formula	symmetry	case	method	average volume per atom [A^3/atom]
tetragonal Mg₂PbP₂	P4̄m2, tetragonal	-	vdW-DF-cx	21.8
rhombohedral InAlO₃	R3̄c, rhombohedral	-	PBE	10.3
tetragonal ScGaN₂O₈	P4̄, tetragonal	-	MACE-MPA-0 (machine-learned potential)	12.6
HfSnS2Se2	Pm	-	PBE+D3(BJ)	23.9
monoclinic Nb₃Si₅C₄Ge₄	Pm, monoclinic	-	PET-OMat-S (machine-learned potential)	14.2
orthorhombic Mg₃Sn₂O₇	Cmc2₁, orthorhombic	-	PBEsol	11.1
monoclinic BiSbSeTe₂	Cm, monoclinic	+3% biaxial strain parallel to (001)	PET-OMat-S+D3(BJ) (machine-learned potential)	32.4
orthorhombic HfTiNi₂Sn₂	Pmn2₁, orthorhombic	+4.5% biaxial strain parallel to (100)	PBE	19.4